DFT results

1. Zr4Co4AlIn (C2/m): DFT-PBEsol volume 16.1 Å³ per atom
2. Cu8SnGe (P422): PET-OMat-S (machine-learned potential) volume 14.5 Å³ per atom